Computed values

According to DFT-r2SCAN, La on Si's site near the interface of SiO2 on Si(001) (model 3) (site in the amorphous SiO$_{2}$ film, 2.0 Å off interface 2, CN = 4 (O)) (remark: one site in one model; shallow levels aren't counted) has a charge state stable for all Fermi levels in the Si band gap of -1 e.